DFT results

C4H2Ag2O4 in #14 was studied in r2SCAN with spin–orbit coupling, where its spin splitting of the valence band equals 0.00 meV, its linear-in-k valence-band spin-splitting parameter equals 0.00 eV Å, its conduction band spin-splitting energy equals 0.00 meV and its SOC-induced spin-splitting parameter α (conduction band) equals 0.00 eV Å.
Pd1 Ti1 V1 in #129 was studied in r²SCAN, where its atomic volume equals 15.0 Å³/atom.
Within r²SCAN, Ag1 Au1 In1 La1 in #216 is found to have an elastic constant C11 of 104 GPa, an elastic constant C12 of 66.3 GPa and an elastic constant C44 of 17.4 GPa.
Bi2 Co1 Ga1 O6 in #8 was studied in r2SCAN+U, where its ΔHf equals -1.51 eV atom⁻¹.
In5 Mg5 Sr2 in #47 was studied in r²SCAN, where its real part of the dielectric function at 633 nm equals -14 and its imaginary relative permittivity (2nk) at 633 nm equals 19.
MnPd2Ag in P4/mmm was studied in r²SCAN, where its volume-normalized absorption cross section of a small nanosphere in water (400–700 nm) equals 14 μm²/μm³ and its volume-normalized absorption cross section of a small nanosphere in water (700–1350 nm) equals 6.8 μm²/μm³.
Within r²SCAN, pentlandite-type Co8PdS8 is found to have an elastic constant C11 of 171 GPa, an elastic constant C12 of 50.5 GPa and an elastic constant C44 of 49.0 GPa.
Within r2SCAN+U, Fe1 O8 P2 Zn2 in #2 is found to have an average volume of zinc atoms by Bader partitioning of 10.4 Å³, an average volume of iron atoms by Bader partitioning of 9.8 Å³, an average volume of phosphorus atoms by Bader partitioning of 2.7 Å³ and an average volume of oxygen atoms by Bader partitioning of 14.6 Å³.
Y6Se2S3 in R-3m was studied in r²SCAN, where its atomic volume equals 23.6 Å³/atom.
Ag3 Te4 Zr1 in #215 was studied in r2SCAN+rVV10 (remark: metallic, and in good metals electrons carry most of the heat), where its B/G equals 4.50, its speed of longitudinal sound waves equals 2.04 km s⁻¹, its vt equals 0.85 km s⁻¹, its mean sound velocity vm equals 0.96 km s⁻¹, its characteristic Debye temperature Θ equals 90 K and its minimum lattice thermal conductivity equals 0.21 W m⁻¹ K⁻¹.
Within r²SCAN, In12Ga3Sn in Pmmm is found to have a ΔHf of 0.06 eV atom⁻¹.
Within r²SCAN, MgNi4Zn8 in I4/mmm is found to have a shortest Ni–Zn bond length of 2.44 angstrom and a shortest Mg–Zn bond length of 2.76 angstrom.